Computed values

Crystal, Space group, Case, Functional, "Orientationally averaged electronic relative permittivity εr,∞", "n_avg (long-wavelength limit, mean over directions)", Birefringence Δn (ne − no)
CdHfO3 (cadmium hafnium oxide), R-3, same cell size and shape as MgHfO3, r2SCAN+D3(BJ), 4.314, 2.077, -0.102